one Pt atom on free-standing monolayer GaSe with one Se vacancy in the upper face was studied in r2SCAN+rVV10 (remark: not checked against measurements; the path crosses beside the opening), where its permeation barrier across the sheet, referenced to the lowest-energy site equals 3.77 eV. Within RPBE on r2SCAN+rVV10 geometries, one Cr adatom on free-standing graphene with a V2(H)4 divacancy, i.e. one H bonded to each of the 4 rim atoms (remark: not checked against measurements; assumes that the spin changes freely; a lower state that displaces an atom of the sheet isn't counted) is found to have a permeation barrier across the sheet, referenced to the lowest-energy site of 0.67 eV. Within RPBE on r2SCAN+rVV10 geometries, single vanadium adatom on suspended monolayer GaS without defects (remark: not checked against measurements; assumes that the spin changes freely) is found to have a permeation barrier across the sheet, referenced to the lowest-energy site of 1.46 eV. single Hf atom on Se-deficient freestanding monolayer InSe, one Se atom removed from the top surface was studied in HSE06+rVV10 on r2SCAN+rVV10 geometries (remark: not checked against measurements; may not be converged; the atom pulls one of the sheet's from its place; the highest hop lies on one face, not in the crossing; a lower state that displaces an atom of the sheet isn't counted), where its permeation barrier across the sheet, referenced to the lowest-energy site equals 1.69 eV. one Zr atom on a substrate-free 1T-SnS<sub>2</sub> single layer with an isolated S vacancy in the upper atomic plane of S was studied in HSE06+rVV10 on r2SCAN+rVV10 geometries (remark: not checked against measurements; may not be converged; the highest hop lies on one face, not in the crossing; a lower state that displaces an atom of the sheet isn't counted), where its permeation barrier across the sheet, referenced to the lowest-energy site equals 3.12 eV. single ruthenium adatom on suspended monolayer GaSe without defects was studied in HSE06+rVV10 on r2SCAN+rVV10 geometries (remark: not checked against measurements), where its permeation barrier across the sheet, referenced to the lowest-energy site equals 3.73 eV. single scandium adatom on suspended monolayer GaS without defects was studied in HSE06+rVV10 on r2SCAN+rVV10 geometries (remark: not checked against measurements; the highest hop lies on one face, not in the crossing; a lower state that displaces an atom of the sheet isn't counted), where its permeation barrier across the sheet, referenced to the lowest-energy site equals 1.45 eV. Within r2SCAN+rVV10, one Mn atom on free-standing monolayer 1T-SnS2 with two S vacancies, one in each face and as close as they can be (remark: not checked against measurements; a lower state that displaces an atom of the sheet isn't counted) is found to have a permeation barrier across the sheet, referenced to the lowest-energy site of 1.96 eV. Within HSE06+rVV10 on r2SCAN+rVV10 geometries, single cobalt adatom on suspended monolayer GaSe without defects (remark: not checked against measurements) is found to have a permeation barrier across the sheet, referenced to the lowest-energy site of 1.60 eV. Within r2SCAN+rVV10, single Cr adatom on a free-standing pristine 1H-MoTe<sub>2</sub> monolayer (remark: not checked against measurements; the top is a crossing of two electronic states; assumes that the spin changes freely) is found to have a permeation barrier across the sheet, referenced to the lowest-energy site of 2.52 eV. single Zn atom on Se-deficient freestanding monolayer GaSe, one Se atom removed from the top surface was studied in RPBE on r2SCAN+rVV10 geometries (remark: not checked against measurements; a lower state that displaces an atom of the sheet isn't counted), where its permeation barrier across the sheet, referenced to the lowest-energy site equals 1.28 eV. Within HSE06+rVV10 on r2SCAN+rVV10 geometries, Cr adatom on a free-standing 1T-TiS<sub>2</sub> monolayer with a nearest-neighbour S divacancy across the layer, one vacancy in the top and one in the bottom face (remark: not checked against measurements; the empty opening is metastable; assumes that the spin changes freely; a lower state that displaces an atom of the sheet isn't counted; a site away from the opening is lower) is found to have a permeation barrier across the sheet, referenced to the lowest-energy site of 1.57 eV. Within rev-vdW-DF2 on r2SCAN+rVV10 geometries, Ga adatom on a free-standing 1T-PtS<sub>2</sub> monolayer with a nearest-neighbour S divacancy across the layer, one vacancy in the top and one in the bottom face (remark: not checked against measurements; the empty opening is metastable; leaving the opening costs more) is found to have a permeation barrier across the sheet, referenced to the lowest-energy site of 1.25 eV. single gold adatom on suspended monolayer GaS without defects was studied in rev-vdW-DF2 on r2SCAN+rVV10 geometries (remark: not checked against measurements), where its permeation barrier across the sheet, referenced to the lowest-energy site equals 1.69 eV. Within RPBE on r2SCAN+rVV10 geometries, one Cr atom on free-standing monolayer 1H-MoS2 with a 21.8° tilt boundary of pentagons and heptagons, with S-S bonds (remark: not checked against measurements; assumes that the spin changes freely; leaving the opening costs more) is found to have a permeation barrier across the sheet, referenced to the lowest-energy site of 1.37 eV. Within r2SCAN+rVV10 on rev-vdW-DF2 geometries, one yttrium atom on free-standing monolayer 1H-TaS<sub>2</sub> with one tantalum vacancy (remark: not checked against measurements; leaving the opening costs more; noisy, as this method makes the sheet falsely magnetic) is found to have a permeation barrier across the sheet, referenced to the lowest-energy site of 2.01 eV. Within RPBE on rev-vdW-DF2 geometries, one strontium atom on free-standing monolayer 1H-TaS<sub>2</sub> with one tantalum vacancy (remark: not checked against measurements; the highest hop lies on one face, not in the crossing) is found to have a permeation barrier across the sheet, referenced to the lowest-energy site of 1.35 eV. one ruthenium atom on free-standing monolayer 1H-WS<sub>2</sub> with one tungsten vacancy was studied in HSE06+rVV10 on r2SCAN+rVV10 geometries (remark: not checked against measurements; leaving the opening costs more), where its permeation barrier across the sheet, referenced to the lowest-energy site equals 5.65 eV. Within rev-vdW-DF2 on r2SCAN+rVV10 geometries, one Ir atom on a perfect, vacancy-free 1T-PtS<sub>2</sub> ML sheet (freestanding) (remark: not checked against measurements) is found to have a permeation barrier across the sheet, referenced to the lowest-energy site of 3.00 eV. Within r2SCAN+rVV10, free-standing monolayer 1H-MoS<sub>2</sub> with a 21.8°, S-S-bonded 5-7 tilt boundary and one adsorbed Zn atom (remark: not checked against measurements; the saddle is unconfirmed) is found to have a permeation barrier across the sheet, referenced to the lowest-energy site of 0.99 eV. Within HSE06+rVV10 on r2SCAN+rVV10 geometries, single Ir atom on free-standing graphene with a six-atom vacancy (one ring removed) whose 6 edge atoms are substituted by O (remark: not checked against measurements; assumes that the spin changes freely; a lower state that displaces an atom of the sheet isn't counted) is found to have a permeation barrier across the sheet, referenced to the lowest-energy site of 1.79 eV. single Rh atom on S-deficient freestanding monolayer GaS, one S atom removed from the top surface was studied in r2SCAN+rVV10 (remark: not checked against measurements; leaving the opening costs more), where its permeation barrier across the sheet, referenced to the lowest-energy site equals 4.12 eV. single W adatom on a free-standing pristine 1H-WS<sub>2</sub> monolayer was studied in r2SCAN+rVV10 (remark: not checked against measurements; assumes that the spin changes freely; a lower state that displaces an atom of the sheet isn't counted), where its permeation barrier across the sheet, referenced to the lowest-energy site equals 2.50 eV. Within HSE06+rVV10 on r2SCAN+rVV10 geometries, single niobium adatom on suspended monolayer InSe without defects (remark: not checked against measurements; the highest hop lies on one face, not in the crossing; a lower state that displaces an atom of the sheet isn't counted) is found to have a permeation barrier across the sheet, referenced to the lowest-energy site of 1.36 eV. individual Fe atom on a free-standing 1H-MoTe<sub>2</sub> monolayer in which O occupies one Te site of the upper Te plane was studied in rev-vdW-DF2 on r2SCAN+rVV10 geometries (remark: not checked against measurements; assumes that the spin changes freely), where its permeation barrier across the sheet, referenced to the lowest-energy site equals 1.04 eV. Within rev-vdW-DF2 on r2SCAN+rVV10 geometries, Nb single atom + 2 V_Se2 (adjacent columns) in free-standing 1H-MoSe<sub>2</sub> monolayer (remark: not checked against measurements; leaving the opening costs more) is found to have a permeation barrier across the sheet, referenced to the lowest-energy site of 0.73 eV. one Ir atom on free-standing pristine monolayer 1H-MoTe2 was studied in RPBE on r2SCAN+rVV10 geometries (remark: not checked against measurements), where its permeation barrier across the sheet, referenced to the lowest-energy site equals 1.83 eV. Within r2SCAN+rVV10, single Sn atom on Se-deficient freestanding monolayer GaSe, one Se atom removed from the top surface (remark: not checked against measurements; may not be converged; assumes that the spin changes freely) is found to have a permeation barrier across the sheet, referenced to the lowest-energy site of 2.79 eV. single Rh adatom on a free-standing pristine 1H-TaS<sub>2</sub> monolayer was studied in RPBE on rev-vdW-DF2 geometries (remark: not checked against measurements), where its permeation barrier across the sheet, referenced to the lowest-energy site equals 2.92 eV. a single Ru adatom on free-standing pristine monolayer 1H-WSe<sub>2</sub> under 4% biaxial tensile strain was studied in r2SCAN+rVV10 (remark: not checked against measurements), where its permeation barrier across the sheet, referenced to the lowest-energy site equals 1.07 eV. Within RPBE-D3(0) on r2SCAN+rVV10 geometries, one nitrogen atom on suspended defect-free monolayer 1H-WS<sub>2</sub> (remark: r2SCAN+rVV10 missed the one such barrier measured; bonds of the sheet break open; the atom probably desorbs more easily than it passes; a lower state that displaces an atom of the sheet isn't counted; partly strain, at r2SCAN+rVV10's lattice constant) is found to have a barrier to pass through the sheet from its deepest site of 1.34 eV. single Mo adatom on a free-standing pristine 1H-MoTe<sub>2</sub> monolayer was studied in rev-vdW-DF2 on r2SCAN+rVV10 geometries (remark: not checked against measurements; assumes that the spin changes freely), where its permeation barrier across the sheet, referenced to the lowest-energy site equals 4.09 eV.